Simulation summary

r²SCAN-D4//ωB97X-D3(BJ) run on the gas-phase dissociative electron attachment e⁻ + Ru(acac)2(CO) → Ru(acac)2⁻ + CO, acac: acetylacetonato (remark: not checked against measurements) finished: thermodynamic threshold (T = 0 K) = 0.90 eV
r²SCAN-D4//ωB97X-D3(BJ) run on the gas-phase dissociative ionization e⁻ + W(OH)3 → W(OH)2 + OH⁺ + 2 e⁻ (remark: not checked against measurements; a ground state's spin is unsure) finished: thermodynamic threshold (T = 0 K) = 17.63 eV
B2GP-PLYP-D3(BJ)//ωB97X-D3(BJ) run on the gas-phase dissociative ionization e⁻ + SiMe2F(NHSiMe3) → SiMe2F + NHSiMe3⁺ (rearranged) + 2 e⁻ (remark: not checked against measurements) finished: thermodynamic threshold (T = 0 K) = 10.73 eV
B2GP-PLYP-D3(BJ)//ωB97X-D3(BJ) run on the gas-phase dissociative electron attachment e⁻ + Si(OMe)4 → Si(OMe)3 + OCH3⁻ (remark: not checked against measurements) finished: thermodynamic threshold (T = 0 K) = 3.81 eV
PBE0-D3(BJ)//ωB97X-D3(BJ) run on dissociative ionization of gaseous CF3CF2CHF2 to CHF2CF2⁺ + CF3 + 2e⁻ by electron impact, parent molecule: 1,1,1,2,2,3,3-heptafluoropropane finished: thermodynamic threshold (T = 0 K) = 12.68 eV
r²SCAN-D4//ωB97X-D3(BJ) run on gas-phase dissociative ionization e⁻ + Si(iPr)Cl2 → SiCl2⁺ + iPr + 2 e⁻ (remark: not checked against measurements) finished: thermodynamic threshold (T = 0 K) = 11.12 eV
r²SCAN-D4//ωB97X-D3(BJ) run on ZnCl(CO)⁺ + Cl + 2e⁻ channel in electron ionization of gaseous ZnCl2(CO) (remark: not checked against measurements) finished: thermodynamic threshold (T = 0 K) = 11.62 eV
PBE0-D3(BJ)//ωB97X-D3(BJ) run on TiF2⁺ + Cl + 2e⁻ channel in electron ionization of gaseous TiF2Cl (remark: not checked against measurements) finished: thermodynamic threshold (T = 0 K) = 12.65 eV
ωB97M-V//ωB97X-D3(BJ) run on ScI(OH)⁻ + I dissociation channel of electron attachment to an isolated ScI2(OH) molecule (remark: not checked against measurements) finished: thermodynamic threshold (T = 0 K) = 2.47 eV
B2GP-PLYP-D3(BJ)//ωB97X-D3(BJ) run on the gas-phase ion-pair formation e⁻ + Ga(NHMe)3 → Ga(NHMe)2⁻ + NHMe⁺ (rearranged) + e⁻ (remark: not checked against measurements) finished: thermodynamic threshold (T = 0 K) = 7.98 eV
PBE0-D3(BJ)//ωB97X-D3(BJ) run on the gas-phase ion-pair formation e⁻ + Al(OH)2 → Al(OH)⁺ + OH⁻ + e⁻ (remark: not checked against measurements) finished: thermodynamic threshold (T = 0 K) = 10.67 eV
B2GP-PLYP-D3(BJ)//ωB97X-D3(BJ) run on dissociative electron attachment to gas-phase TiF4(C2H4) producing TiF4⁻ and C2H4 (remark: not checked against measurements) finished: thermodynamic threshold (T = 0 K) = -1.47 eV